{"compound": "3C-SiC", "space_group": "F-43m", "system": "interstitial C, net spin 0 μB at charge +2 and 1 μB at charge +1", "method": "DD-r2SCAN", "remark": "a lower electronic state was found; from an extrapolated curve; such barriers missed their lab check, and real ones can be far lower", "classical activation energy for electron capture at charge +2, from the CC diagram [eV]": 0.32}
{"compound": "copper dialuminide", "space_group": "No. 140", "system": "C16-type, sheared along [11-1] on the (011) plane, remaining stresses relaxed to zero", "method": "r2SCAN", "τ_true at shear strain γ = 14% [GPa]": 6.42, "τ_true at shear strain γ = 17.5% [GPa]": 7.73, "τ_true at shear strain γ = 21% [GPa]": 8.66, "τ_true at shear strain γ = 22.6% [GPa]": 8.81, "τ_true at shear strain γ = 24.5% [GPa]": 8.61, "τ_true at shear strain γ = 28% [GPa]": 7.34}
{"compound": "MoSi2 deposited by thermal ALD (MoBr4 pulse, then Si2Cl6 pulse, then H2 pulse) on Mo/Si-terminated tetragonal MoSi2(110)", "system": "doses: 10 Pa for 2 s then 100 Pa for 10 s then 100 Pa for 10 s, with 5 s purges", "method": "a mean-field microkinetic model on optB88-vdW//rev-vdW-DF2 (worse than guessing on published processes)", "remark": "this model missed its lab check; growth from the precursor alone may be false; some by-products' volatility is assumed; self-limited growth; the amount may depend on the film's assumed reach; the outcome rests on a by-product's vapour pressure, which is very unsure", "net growth per cycle (GPC) of Mo at 400 °C [atoms/nm²]": 20, "net growth per cycle (GPC) of Si at 400 °C [atoms/nm²]": 40}
{"compound": "hydroxylated anatase TiO2(001), with 4.7 terminal OH per nm²", "system": "recoil ejection of Ti(OH) from the surface, center-of-mass impulse on Ti(OH) along the outward normal, with its Ti atom 2.25 Å below the highest atom and 4 Ti-O bonds to the substrate, cell area 1.28 nm², T = 0 K", "method": "r2SCAN+rVV10 on r2SCAN geometries", "remark": "not checked against measurements", "E_removal (neutral Ti(OH) to infinite separation, unrelaxed) [eV]": 17.50}
{"compound": "HfC", "space_group": "Fm-3m", "system": "Zr migration by the vacancy mechanism, on Hf's site, paired with a vacancy of Hf, rich limits set by the pure elements or spontaneous vacancies, ignoring other compounds", "method": "optB86b-vdW on r2SCAN geometries", "remark": "the same calculation in r2SCAN missed its lab check; a lower path may be missing; diffusion in real samples may be far faster", "Hf-rich activation energy for diffusion via equilibrium vacancies [eV]": 13.12, "C-rich activation energy for diffusion via equilibrium vacancies [eV]": 11.70}
{"compound": "β-Si3N4", "space_group": "P63/m", "system": "B on Si's site next to a vacancy of N, on the N site with 3 Si neighbours at a mean 1.73 Å, net spin 0 μB at charge 0 and 1 μB at charge -1", "method": "r2SCAN", "remark": "one charge is never the lowest (negative U); such barriers missed their lab check, and real ones can be far lower", "Marcus barrier for electron capture in charge state 0 [eV]": 0.00}
{"compound": "corundum (alumina)", "system": "Zn_Al–Si_Al pair, charge -1, spin 1/2, about C1 symmetry, nucleus: Si with 3 O at 1.68 to 1.74 Å, part of the defect and with the most spin", "method": "HSE06", "remark": "this charge is never the stable one; the isotropic part lacks core polarization", "²⁹Si HFC Axx (principal value of smallest magnitude) [MHz]": -2463, "middle principal silicon-29 HFC value by magnitude [MHz]": -2463, "largest-magnitude principal value of the ²⁹Si hyperfine tensor [MHz]": -2604}
{"compound": "Si(100)-(2×1), with one H on each dimer atom, then modified (added HF: 2.5 per nm²)", "system": "recoil ejection of F from the surface, kick along the outward normal to the F atom, which has 1 F-Si bond to the surface and is outermost, 1.18 nm² cell at 0 K, one trajectory after a recoil of 5.077 eV", "method": "r2SCAN molecular dynamics", "remark": "may be off, as the trajectory didn't conserve energy well", "rise in potential energy 7.81 fs into the simulation [eV]": 1.12, "rise in potential energy 16.73 fs into the simulation [eV]": 2.33, "rise in potential energy 51.23 fs into the simulation [eV]": 3.19, "rise in potential energy 67.73 fs into the simulation [eV]": 3.33, "rise in potential energy 148.73 fs into the simulation [eV]": 2.80, "rise in potential energy 282.23 fs into the simulation [eV]": 3.80}